With r2SCAN+U, we obtain for EuIrP (P2<sub>1</sub>3, No. 198) a Curie–Weiss temperature of 18 K.
Calculations on GdIrSi3 (I4mm) with r2SCAN yield a zz component of the Ir electric-field-gradient tensor in its principal axis system of -10.3 ×10²¹ V/m² and an asymmetry parameter η of the Ir EFG tensor of 0.00.
With r2SCAN with HSE06 band edges, we obtain for Ba<sub>Ca</sub> in Ba<sub>2</sub>CaPd<sub>3</sub>O<sub>6</sub> (Fmmm, No. 69) (in the growth that favours it most) (remark: further charges may be stable) a ΔH<sub>f</sub> (E<sub>F</sub> = E<sub>VBM</sub> + E<sub>g</sub>/2) of 0.61 eV.
With r2SCAN+rVV10 shifted to the HSE06 gap, we obtain for Cs<sub>2</sub>SeCl<sub>2</sub>F<sub>4</sub> (I4/mmm, No. 139) an Abbe number (ν<sub>d</sub>) of 11.
Calculations on Au-197 Moessbauer spectrometry of TaMoAu (P2<sub>1</sub>/m, No. 11) with r2SCAN yield an Au quadrupole splitting of -1.02 mm/s, a zz component of the Au electric-field-gradient tensor in its principal axis system of -9.58 ×10²¹ V/m² and an asymmetry parameter η of the Au EFG tensor of 0.00.
With r2SCAN, we obtain for Ta<sub>2</sub>RhAu (I4/mmm, No. 139) a zz component of the Au electric-field-gradient tensor in its principal axis system of -14.0 ×10²¹ V/m², an asymmetry parameter η of the Au EFG tensor of 0.00, an unsigned quadrupole coupling constant (QCC) of Au of 185 MHz and a max. NQR freq. (Au) of 92.4 MHz.
Calculations on holes in SrLaAuS3 (Cmcm) with r2SCAN + SOC yield a highest power factor normalised by the relaxation time at room temperature with a Seebeck coefficient of magnitude no less than 100 microvolts per K of 7.3 ×10¹⁰ W/(m K² s).
Calculations on Rb<sub>4</sub>IrO<sub>4</sub> (I4/m, No. 87) with r2SCAN yield an unsigned quadrupole coupling constant (QCC) of Ir of 1048 MHz and a max. NQR freq. (Ir) of 524 MHz.
Calculations on Ca<sub>6</sub>Pd<sub>2</sub>N (P2<sub>1</sub>/c, No. 14) with r2SCAN yield a zz component of the N electric-field-gradient tensor in its principal axis system of 0.83 ×10²¹ V/m², an asymmetry parameter η of the N EFG tensor of 0.33, an unsigned quadrupole coupling constant (QCC) of N of 0.412 MHz and a max. NQR freq. (N) of 0.344 MHz.
With r2SCAN + SOC, we obtain for Ni<sub>8</sub>Pd (I4/mmm, No. 139) a magnetic anisotropy energy density of 0.15 MJ/m³, an E<sub>MAE</sub> of 0.012 meV per magnetic atom, a magnetocrystalline anisotropy field μ₀H_A of 0.53 T, a hardness parameter κ of 0.61 and a theoretical maximum energy product of 105 kJ/m³.
Calculations on YHfPt (P4/nmm) with r2SCAN yield a zz component of the Hf electric-field-gradient tensor in its principal axis system of 6.23 ×10²¹ V/m², an unsigned quadrupole coupling constant (QCC) of Hf of 508 MHz and a max. NQR freq. (Hf) of 109 MHz.
Calculations on beta-vanadium(IV) oxide sulfate (Pnma, No. 62) (at 300 K) with r2SCAN+U yield a median speed of heat-carrying phonons along the lowest-κ direction of 2.7 km/s and a median τ of heat-carrying phonons along the direction of lowest κ of 9.1 ps.
Calculations on Cs<sub>2</sub>MnI<sub>2</sub>Br<sub>4</sub> (I4/mmm, No. 139) with r2SCAN + SOC yield an orbital contribution to the I magnetic moment with spins oriented along the c axis of 0.023 μ_B, an orbital contribution to the Br magnetic moment with spins oriented along the c axis of 0.009 μ_B, a Mn orbital moment for magnetization along the a axis of 0.040 μ_B and an I orbital moment for magnetization along the a axis of 0.087 μ_B.
Calculations on V<sub>Hg</sub> in HgCd<sub>2</sub>Te<sub>2</sub>Se (Cmc2<sub>1</sub>, No. 36) with DD-RSH-CAM yield a (+2/0) thermodynamic transition level above the valence band edge of 0.33 eV.
With r2SCAN, we obtain for the 197Au Mössbauer spectrum of Ba4Ag5Au2 (P2/m) an Au quadrupole splitting of 2.79 mm/s, a zz component of the Au electric-field-gradient tensor in its principal axis system of 26.1 ×10²¹ V/m² and an asymmetry parameter η of the Au EFG tensor of 0.20.
With r2SCAN + SOC, we obtain for TaFeRhGa (F-43m, No. 216) a magnetic anisotropy energy density of -0.49 MJ/m³ and an E<sub>MAE</sub> of -0.17 meV per magnetic atom.
With r2SCAN, we obtain for Ir-193 Moessbauer spectrometry of Ca<sub>4</sub>IrGa (C2/c, No. 15) an Ir quadrupole splitting of -5.85 mm/s, a zz component of the Ir electric-field-gradient tensor in its principal axis system of -37.9 ×10²¹ V/m² and an asymmetry parameter η of the Ir EFG tensor of 0.00.
Calculations on Ir-193 Moessbauer spectrometry of TiCoIrIn (F-43m, No. 216) with r2SCAN yield an Ir quadrupole splitting of -0.12 mm/s, a zz component of the Ir electric-field-gradient tensor in its principal axis system of -0.77 ×10²¹ V/m² and an asymmetry parameter η of the Ir EFG tensor of 0.00.
With HSE06 + SOC, we obtain for holes in Ag<sub>3</sub>InAl<sub>2</sub>Se<sub>6</sub> (I-4, No. 82) a (S²σ/τ)_max at T = 600 K of 18 ×10¹⁰ W/(m K² s).
With r2SCAN+rVV10, we obtain for K2LiHgCl5 (Cmc21) an unsigned quadrupole coupling constant (QCC) of Hg of 166 MHz and a max. NQR freq. (Hg) of 86.3 MHz.
With r2SCAN, we obtain for Ba<sub>2</sub>CaZn<sub>2</sub> (P4/mbm, No. 127) a zz component of the Ba electric-field-gradient tensor in its principal axis system of -1.13 ×10²¹ V/m², an asymmetry parameter η of the Ba EFG tensor of 0.77, an unsigned quadrupole coupling constant (QCC) of Ba of 6.44 MHz, a max. NQR freq. (Ba) of 3.53 MHz, a zz component of the Ca electric-field-gradient tensor in its principal axis system of 1.75 ×10²¹ V/m² and an asymmetry parameter η of the Ca EFG tensor of 0.00.
With r2SCAN with HSE06 band edges, we obtain for V<sub>Si</sub> in 27R-silicon carbide (site 3a at 0 0 0.44) a number of unpaired electrons in the 0 charge state of 2.
With r2SCAN, we obtain for La<sub>2</sub>MnNiSi<sub>4</sub> (Amm2, No. 38) a Curie–Weiss temperature of 189 K.
With r2SCAN + SOC, we obtain for FePd5Ga2 (Pbam) a magnetic anisotropy energy density of 0.056 MJ/m³ and an E<sub>MAE</sub> of 0.040 meV per magnetic atom.